| Crystal | Symmetry | experimental value | Functional | MLIP-predicted CLTE at T = 300 K, averaged over the three axes [×10⁻⁶ K⁻¹] | Average Grüneisen parameter at 300 K from a machine-learning potential | a-axis CTE at 300 K (MLIP) [×10⁻⁶ K⁻¹] | Linear thermal expansion coefficient along the b axis at 300 K from a machine-learned potential [×10⁻⁶ K⁻¹] | Thermal expansion coefficient along the c axis at 300 K from a machine-learned potential [×10⁻⁶ K⁻¹] |
|---|---|---|---|---|---|---|---|---|
| CeNiAl2 | No. 63 | - | PET-OMat, quasi-harmonic to first order (on a structure that the potential relaxed and DFT didn't) | 8.1 | 0.79 | 10.8 | -10.6 | 24.2 |
| alpha-Al | - | linear thermal expansion coefficient = 25 10⁻⁶/K (fcc, 293 K), Grüneisen parameter = 2.17 (fcc), linear thermal expansion coefficient = 24 10⁻⁶/K (350 K), linear thermal expansion coefficient = 23.8 10⁻⁶/K (fcc, 273 to 373 K) | PET-OMAD, quasi-harmonic to first order (on a structure that the potential relaxed and DFT didn't) | 20.6 | 2.01 | 20.6 | 20.6 | 20.6 |